Computed values

rearranged amorphous InGaZnO4 with OH, then modified by replacing OH with Cl (6.9 per nm²), recoil ejection of ZnCl from the surface, 13.2 eV outward normal kick, whole ZnCl moiety with shared ligands, anchored by 3 Zn-O, 1 Zn-Cl and 2 Cl-Zn bonds, Zn 1.70 Å below the highest atom, 1.16 nm² cell, 0 K, 1 trajectory by r²SCAN molecular dynamics (remark: a learned potential made the glass) => out-of-plane translational kinetic energy of the ZnCl group at time 10.25 fs 12.15 eV, out-of-plane translational kinetic energy of the ZnCl group at time 21.63 fs 10.53 eV, out-of-plane translational kinetic energy of the ZnCl group at time 33.74 fs 9.24 eV, out-of-plane translational kinetic energy of the ZnCl group at time 46.46 fs 8.28 eV, out-of-plane translational kinetic energy of the ZnCl group at time 59.17 fs 7.27 eV, out-of-plane translational kinetic energy of the ZnCl group at time 71.74 fs 6.22 eV
bixbyite In2O3, F–Zn defect pair (F_O–Zn_In), charge +1, spin 1/2, on the In site with 6 O at a mean 2.19 Å, about C1 symmetry, nucleus: O with 1 Zn at 2.06 Å and 3 In at 2.22 to 2.38 Å, with the most spin by r²SCAN on HSE06 geometries => eQV_zz/h at the ¹⁷O nucleus -6.85 MHz, integrated spin magnetization in the atom's Voronoi volume 0.372 electrons
reactant complex of the gas-phase reaction Hf(MeCp)2(CH3)2 + HOSiH2OSiH2OH → Hf(OSiH2OSiH2OH)(MeCp)2(CH3) + CH4, singlet; path: direct proton transfer from the second OH; second reactant: a molecular model of a pair of neighbouring silanols; surface modeled: silica by ωB97X-D3(BJ) => Hf–O distance (bond formed in the reaction) 4.83 Å, Mayer bond order (MBO) of the Hf–O bond created during the reaction 0.00, H–C distance (bond formed in the reaction) 2.39 Å, Mayer bond order (MBO) of the H–C bond created during the reaction 0.07, H–O distance (bond formed in the reaction) 2.48 Å, Mayer bond order (MBO) of the H–O bond created during the reaction 0.03
amorphous In-Ga-Zn-O (In:Ga:Zn = 5:1:6), Zn atom (bonded to 4 O; 3.73 Å from the defect) at an O vacancy (charge 0; the missing O was bonded to 2 In and 2 Zn; nearest metals In at 1.8 Å, In at 1.9 Å, Zn at 2.0 Å, Zn at 2.6 Å and Ga at 3.7 Å) by r²SCAN (remark: such values missed their lab check; a learned potential made the glass) => nuclear quadrupole coupling constant C_Q of ⁶⁷Zn 18.1 MHz, electric-field-gradient (EFG) asymmetry η 0.60
polar orthorhombic (Pca21) Hf0.5Zr0.5O2 with Y on 12.5% of the cation sites and compensating vacancies on 3.12% of the O sites, (001) film at +2% biaxial strain, one quasi-random Hf14Zr14Y4O62 cell, lowest unconstrained path found for polarization reversal in 32 formula units by HSE06 on r²SCAN+rVV10 geometries (remark: not checked against measurements) => energy barrier for polarization reversal 28.0 meV per formula unit
gas-phase dissociative ionization e⁻ + MgCp(tBu) → Mg(tBu) + Cp⁺ + 2 e⁻ by PBE0-D3(BJ)//ωB97X-D3(BJ) (remark: not checked against measurements) => 0 K thermochemical limit for the reaction 11.64 eV
Al(N(CH3)2)(MeCp) adsorbed on Al-terminated D023-ZrAl3(110) by rev-vdW-DF2 => net Bader charge of the adsorbate -0.70 e, work function change upon adsorption at one adsorbate per 2.45 nm² -0.44 eV, maximum harmonic vibrational wavenumber of the adsorbate 3120 cm^-1
unsaturated bond on a Ga atom bonded to three N atoms, close to the interface of Si3N4 on the polar faces of Al0.25Ga0.75N, 0.6 Å into the Al0.25Ga0.75N from interface 1, the metal face, (0001), of Al0.25Ga0.75N against Si3N4, total charge 0, reaction: Ga-H → bare Ga + H on a nearby anion by RPBE (remark: one path at one site in one model; a route with other bond changes is lower; the products have a lower arrangement; not checked against measurements) => ETS − EFS 1.00 eV
a regular Si-Si bond with added 2 F near the interface of Si4O5N2 on Si(001), 0.1 Å into the amorphous Si4O5N2 from interface 2 by HSE06 (remark: one site in one model; a lower state of another sort isn't counted; not checked against measurements) => total binding energy with respect to 2 isolated F atoms (positive = stable), with the charge state held at 0 8.38 eV, binding energy vs. 2 free F atoms (bound if > 0), Fermi energy at the valence-band maximum of Si 8.38 eV, binding energy relative to 2 free F atoms (positive if bound), Fermi level at mid-gap of Si 8.38 eV, binding energy of 2 F atoms with respect to free atoms, positive for bound, Fermi level at the Si conduction-band edge 8.38 eV
TiO2:Be,W (rutile, 1 Be_Ti + 1 W_Ti in 16 f.u.), lowest-energy config. found, stress = 0, SG P1, ideal rutile axes, a ≤ b by PBEsol (remark: not checked against measurements; the rutile cell is partly reconstructed; the rutile cell can't hold a distortion that may lower it; undoped rutile TiO2 comes out much too soft; includes local shifts around the defects) => mean polar off-centring of titanium along the a axis 0.016 Å, average polar displacement of Ti along b 0.018 Å, average polar displacement of Ti along c 0.000 Å
(01-12) facet of InF3, ligand transfer F* + SiCl4 → Cl* + SiFCl3, which hands Cl to a top In atom (originally bonded to 6 F; already with 1 Cl in place of as many F), A = 1.17 nm² per surface cell by transition-state theory on rev-vdW-DF2//r²SCAN+rVV10 (remark: r2SCAN+rVV10 missed its lab check on barriers; a lower path may exist) => log10 of the pseudo-first-order rate constant in s⁻¹ per free site, from the gas at 1 Torr and 150 °C -3.2, log10 of the pseudo-first-order rate constant in s⁻¹ per free site, from the gas at 1 Torr and 250 °C -2.3, log10 of the pseudo-first-order rate constant in s⁻¹ per free site, from the gas at 1 Torr and 350 °C -1.7, log10 of the first-order rate constant in s⁻¹ for reaction of the adsorbed reactant at 150 °C 4.3, log10 of the first-order rate constant in s⁻¹ for reaction of the adsorbed reactant at 250 °C 5.8, log10 of the first-order rate constant in s⁻¹ for reaction of the adsorbed reactant at 350 °C 6.8
bare In0.5Ga0.5As(110), surface In atom (bonded to 3 As, and to 2 F of the adsorbate; 2.4 Å below the adsorbate-free surface's top heavy atom) beside reacted ClF3 (split into Cl (on As and In), F (on Ga), F (on In) and F (on Ga and In)), coverage 0.69 per nm² by r²SCAN ΔSCF on r²SCAN+rVV10 geometries (remark: its lab check passed, but had no case like this; the alloy is an ordered stand-in; other products may be lower) => XPS chemical shift of In 3d5/2 from the substrate component 0.23 eV, initial-state In 3d5/2 chemical shift referenced to the substrate signal -0.14 eV, final-state (screening) contribution to the In 3d5/2 binding energy shift from the substrate line 0.37 eV
added Be atom in a-Cu50Ta50, starting positions at the largest voids, after relaxation, mean over sites by RPBE on r²SCAN geometries (remark: the same calculation in r2SCAN missed its lab check; a learned potential made the glass; single hops understate the barrier to diffusion) => lowest single-hop migration barrier 0.65 eV
T-phase (P42/nmc) Hf0.5Zr0.5O2 (001) film with 6 layers of metal ions and vacuum on both sides, (hkl) relative to a 3.6 Å × 3.6 Å × 5.2 Å cell, planes alternately Hf and Zr, in-plane lattice parameters relaxed, areas from the bulk cut, adsorbate-free by r²SCAN+rVV10 (remark: not checked against measurements; the film left that phase as it relaxed, and what it became depends on the search) => first principal in-plane strain εI vs. bulk (positive = tensile) 8.10 %
S vacancy with added F near the interface of amorphous HfO2 on monolayer WS2, at a depth of 1.5 Å in single-layer WS2 from interface 1 by HISS (remark: one site in one model; not checked against measurements) => fluorine binding energy (positive when bound, relative to the free atom) for a charge-conserving reaction at q = 0 4.04 eV, fluorine binding energy (positive when bound, relative to the free atom) for a charge-conserving reaction at q = -1 3.58 eV, binding energy relative to a free F atom, positive if bound, Fermi level at the valence-band top of 1L WS2 5.18 eV, Eb (>0 bound, free F atom reference) at midgap EF in ML WS2 4.11 eV
hexagonal La2O3 (space group P-3m1), interstitial O, net spin 0 μB at charge 0 and 1 μB at charge -1, in a metastable form at charge 0 by r²SCAN (remark: one charge is never the lowest (negative U); one vibration describes it poorly; from an extrapolated curve; such values missed their lab check) => electron–phonon coupling strength (Huang–Rhys factor) in charge state 0, from the geometry of charge state -1 35, electron–phonon coupling strength (Huang–Rhys factor) in charge state -1, from the geometry of charge state 0 200
amorphous indium-zinc oxide (2:1 In:Zn), In atom (bonded to 6 O; 2.67 Å from the defect) at interstitial H (charge +1; as a hydroxyl; nearest metals Zn at 2.4 Å, In at 2.6 Å, In at 2.7 Å, In at 2.7 Å and Zn at 3.0 Å) by r²SCAN (remark: not checked against measurements; a learned potential made the glass; includes a lasting rearrangement of the glass; without the cell's charged background, about 0.2 eV higher per unit of positive charge; with the core hole its sign may differ) => initial-state indium 1s core-electron binding energy minus its mean value in the film without defects -0.12 eV, initial-state ΔBE(In 1s) vs. the same atom without the defect 0.22 eV
Sr-doped t-HfO2 (P42/nmc) with 3.12% cation substitution, 1.56% charge-compensating and 3.12% uncompensated O vacancies per O site, 0 GPa, Hf31SrO61 quasirandom supercell, single configuration by LDA (remark: not checked against measurements; the tetragonal cell is distorted, and is tetragonal only on average) => shortest edge length of the pseudo-cubic unit cell 5.029 Å, length of the middle pseudocubic axis 5.036 Å, length of the longest pseudocubic cell edge 5.082 Å
amorphous In-Ga-Zn-O (In:Ga:Zn = 10:1:1), In atom (bonded to 6 O; 3.85 Å from the defect) at an O vacancy (charge +2; the missing O was bonded to 4 In; nearest metals In at 2.0 Å, In at 2.2 Å, In at 2.3 Å, In at 2.3 Å and Ga at 3.4 Å) by HSE06 on r²SCAN geometries (remark: such values missed their lab check, which had only other elements; a learned potential made the glass) => ¹¹⁵In NMR quadrupolar coupling parameter C_Q -207 MHz
amorphous HfO2 on an amorphous In2O3 substrate, O atom (bonded to 4 In at 2.16 to 2.27 Å; 2.8 Å from the defect's centre; 4.8 Å into the amorphous In2O3 from the interface) at an O vacancy with added 2 F (charge 0; 5.5 Å into the amorphous In2O3 from the interface) in a stack by r²SCAN ΔSCF on HSE06 geometries (remark: atoms' shifts narrowly missed their lab check; one small model of the interface; includes a wider rearrangement of the stack) => O 1s binding energy shift with respect to the same atom without the defect 0.22 eV
surface reaction Ru(PF3)5_ads → Ru(PF3)4_ads + PF3_ads on Ru(0001) with a H precoverage of 7.5 × 10¹⁴ atoms/cm², lateral cell area: 1.59 nm² by harmonic transition-state theory on r²SCAN+rVV10//rev-vdW-DF2 (remark: the same calculation in rev-vdW-DF2 missed its lab check on clean surfaces' barriers; the barrier may be too high, as the path starts above the reactants' lowest state; no saddle was found on the path; may be too fast, as any rise to the separated fragments isn't counted) => log10 kf(200 °C) in s⁻¹ 1.5, log10 kf(300 °C) in s⁻¹ 3.3, log10 kf(400 °C) in s⁻¹ 4.5, log10 of the reactive sticking coefficient at 300 °C, neglecting site blocking by the layer -7.7
vapor-phase ligand metathesis of AlHCl2 with SiH4 giving AlH2Cl and SiH3Cl by ωB97X-D3(BJ) => ΔS_rxn at 298 K and 1 bar 10.8 J/(mol K), zero-point energy correction to the reaction enthalpy -1.0 kJ mol⁻¹
diamond(111), with one H on each top C atom, after replacing 9.1 H per nm² by F, A = 0.88 nm² per surface cell by HSE06//r²SCAN+rVV10 (remark: r2SCAN+rVV10 missed its lab check on level shifts) => modification-induced vacuum level shift, measured against the potential deep inside the slab 2.76 eV
β-Si3N4(0001) with 6.0 NH2/nm² and 6.0 NH/nm², band of the N-H stretch of weakly hydrogen-bonded NH bonded to Hf and Si (one mode per cell) at the reacting site after the step N-Hf(NH2)(NEtMe)2* + NH3 → N-Hf(NH2)2(NEtMe)* + HNEtMe (earlier: Hf(NEtMe)4 binds at N-H and loses NEtMe as HNEtMe, then NH3 replaces the grafted group's NEtMe with NH2, releasing HNEtMe), A_cell = 1.5 nm² by PBEsol (remark: the product may have lower forms) => average length of the stretching bonds 1.025 Å